First-principles data

crystal	functional	remark	specific resistance [fΩ m²]	mean electron reflection probability [%]	Landauer conductance per area [×10¹⁵ S/m²]
Σ9 (114)[1-10] symmetric tilt grain boundary in rock-salt ZrN	PBEsol + Landauer transport	the same calculation in r2SCAN missed its lab check on pure metals' clean boundaries; its magnetic state is unsure	2.54	73.5	0.2894